Simulation summary

TiN(001)/amorphous Ta₂O₅/TiN(001) with an excess of 5.2 O atoms nm⁻², N atom (bonded to 6 Ti at 2.09 to 2.13 Å; 4.3 Å into the electrode from the electrode's outer plane) in a stack / r2SCAN (remark: one small model of the interface) / Bader charge of N (ground state): -1.85 e
cod adsorbed on Ir(211), cod: 1,5-cyclooctadiene / detailed balance with unit sticking on rev-vdW-DF2 (remark: this method missed its lab check on binding energies) / log10 of the desorption rate constant in s⁻¹ (200 °C): -15.5 / log10 of the desorption rate constant in s⁻¹ (300 °C): -9.5 / log10 of the desorption rate constant in s⁻¹ (400 °C): -5.4
ordered Hf₀.₅Zr₀.₅O₂ (space group Cmmm), Asᵢ center / r2SCAN (remark: the spin is unsure; a lower state may be missing; the guest may have taken a host atom's site) / unpaired electrons (charge +3): 0.0
gas-phase DEA reaction ZrH₃Cl + e⁻ → ZrH₂Cl⁻ + H / PBE0-D3(BJ)//ωB97X-D3(BJ) (remark: not checked against measurements; a ground state's spin is unsure) / thermochemical threshold energy at 0 K: 1.81 eV
a-Ga₂O₃, Ga atom (bonded to 4 O at 1.81 to 1.90 Å) (the lower in coupling of 2 such), defect-free, quenched sample 1 / r2SCAN (remark: such values missed their lab check; a learned potential made the glass) / quadrupole coupling C_Q of ⁷¹Ga: -22.3 MHz / field-gradient asymmetry η: 0.57
single Cu atom on unsupported 1H-phase WS₂ monolayer with one substitutional O at an upper-face S site, where it lands from above / r²SCAN+rVV10 / Bader charge of Cu: 0.39 e / Hirshfeld moment of Cu: 0.41 μB / net spin moment: 1 μB / shortest Cu-O distance: 2.15 Å / shortest Cu-S distance: 2.28 Å / shortest Cu-W distance: 2.76 Å
ZrCo₂Si₂ (space group I4/mmm) / RPBE + Boltzmann transport (remark: the same calculation in r2SCAN missed its lab check) / phonon-limited resistivity at 295 K (along a): 19.4 μΩ cm / phonon-limited resistivity at 295 K (along c): 8.12 μΩ cm / phonon-limited resistivity at 295 K (averaged over directions): 13.3 μΩ cm
the gas-phase reaction RuOF → RuF + O / a collision-limit estimate on ωB97M(2)//PBE0-D3(BJ) with Lindemann falloff (remark: not checked against measurements; a ground state's spin is unsure; spin-orbit coupling is treated only roughly) / log10 of an upper bound on the rate constant in s⁻¹ (300 °C, in 100 Pa of N2): -40.9
rutile germanium dioxide, Ta_Ge center, in the growth that favours it most, with chemical potentials relative to the elements of -4 eV for Ta and 0 eV for Ge / r²SCAN with HSE06 band edges + a polaron self-interaction correction (remark: not checked against measurements) / formation energy with Fermi level at valence band top (charge 0): 1.36 eV
reaction 2/3 AlH3(N(CH3)3)(g) + 1/2 [CoCl2]2(g) → Co(s) + 2/3 AlCl3(g) + 2/3 N(CH3)3(g) + H2(g) / r²SCAN+rVV10//rev-vdW-DF2 (remark: this method missed its lab check, putting depositions too far uphill) / electronic reaction energy: -2.26 eV / reaction free energy with each gas at 1 bar (200 °C): -2.83 eV / reaction free energy with each gas at 1 bar (300 °C): -2.94 eV / reaction free energy with each gas at 1 bar (400 °C): -3.05 eV
aqueous oxidation of the Si-Si bond of SiH3-SiH3 (a cluster model of silicon) by H2O2 with HF, 3 further explicit waters, etchant at 1 mol/L, its parts already together, one-step oxidation / ωB97M-V/SMD//B3LYP-D4 (remark: this method missed its lab check; the change with temperature is unreliable) / Gibbs energy barrier at 80 °C (largest rise from the reactants or any minimum reached first): 142.6 kJ/mol / log10 of the Eyring rate per bond in s⁻¹ (80 °C, 1 mol/L of preassociated etchant): -8.2
antipolar orthorhombic (Pbca) ZrO2 with Ba on 3.12% of the cation sites and compensating vacancies on 1.56% of the O sites, clamped to the polar phase's (001) plane at 0% biaxial strain, in its own lowest orientation, one quasi-random Zr31BaO63 cell / LDA (remark: not checked against measurements) / energy relative to the polar Pca21 film: -12.2 meV per formula unit
amorphous indium-zinc oxide (5:1 In:Zn), interstitial H (charge 0; as H on metal; nearest metals Zn at 1.7 Å, In at 2.1 Å, In at 3.0 Å, In at 3.1 Å and In at 3.2 Å) / r2SCAN (remark: not checked against measurements; a learned potential made the glass; the structure isn't a minimum in HSE06; this form is never the stable one in HSE06) / standard deviation of the whole ESR pattern from In, Ga and H hyperfine splittings: 23.6 mT / standard deviation of the whole ESR pattern from In, Ga and H hyperfine splittings (without the nucleus that adds most): 12.7 mT / participation ratio of the spin (as a share of a cell of about 170 atoms): 0.031
silanol-terminated SiO₂ (α-cristobalite, (101) face) with 4.9 single ≡Si–OH sites per nm², N atom (in C4H14N3Zr; bonded to 2 H and Zr; accepting an H bond from O) of the adsorbed product of the step O-Zr(NMe2)3* + NH3 → O-Zr(NH2)(NMe2)2* + HNMe2 (earlier: Zr(NMe2)4 binds at O-H and loses NMe2 as HNMe2), coverage 0.61 per nm² / PBEsol ΔSCF on r²SCAN+rVV10 geometries (remark: its lab check passed, but had no case like this; the product may have lower forms) / core-level N 1s binding energy (from the vacuum level of the adsorbate-free surface, calibrated to one measured line): 403.36 eV
diamond cubic silicon (space group Fd3̄m), Mn_Si center, charge -2, spin 5/2, about Td symmetry, nucleus: Mn with 4 Si at 2.43 to 2.44 Å, part of the defect and with the most spin / r²SCAN on HSE06 geometries (remark: transition-metal guests' couplings missed their lab check; the orbital term is left out, and may be large) / isotropic ⁵⁵Mn hyperfine coupling a: 2.51 MHz / axial ⁵⁵Mn hyperfine coupling b (A∥ = a + 2b): 0.00 MHz
an extra Ba atom in organosilicate glass (SiCOH) with CH2 as a quarter of its bridges, charge +1, mean over cells' lowest sites / r2SCAN (remark: the glass is a bond-switching model) / Bader charge of Ba: 1.15 e / net spin moment: 1 μB